Simulation summary

[DFT-PBE] cubic HfTiSi [F-43m]: calculated Eg = 0.0 eV
[DFT-PBEsol] spinel MgGa2O4, pressure: 3 GPa: calculated Eg = 3.4 eV